Simulation summary

CrB-type BMn, +0.8% biaxial strain in the (010) plane by DFT-LDA -> mean density of states in a window of roughly ±0.2 eV centred on EF 0.473 states/eV per atom, average Fermi velocity 3.011 10⁵ m/s, spin polarisation in the vicinity of the Fermi level 5.75 %
NbSnTe4 (space group C2/m) by rev-vdW-DF2 -> mean density of states in a window of roughly ±0.2 eV centred on EF 0.425 states/eV per atom